Bi2CaMg2N6Zn [P1] by r2SCANh+SOC → energy of mixing from CaMg3Bi2N6 and CaZn3Bi2N6 in the P1 structure 3.980 meV/atom